| Crystal | Case | Method | Remark | Barrier height measured from the adsorbed state [eV] | E_TS relative to the separated reactants [eV] | Reverse activation barrier relative to the adsorbed products [eV] | Overall barrier including desorption (largest rise from any state to a later one) [eV] |
|---|---|---|---|---|---|---|---|
| hydroxylated (0001) surface of α-quartz SiO2 with 9.7 geminal silanol groups nm⁻² | etch step (*O)2Si(OH)2 + COF2(g) → (*O)2SiF(OH) + COF(OH)(g) (COF2 replacing OH), 1.44 nm^2 surface supercell | HSE06-D3(BJ)//r2SCAN+rVV10 | r2SCAN+rVV10 missed its lab check on barriers | 1.18 | 0.93 | 2.16 | 1.18 |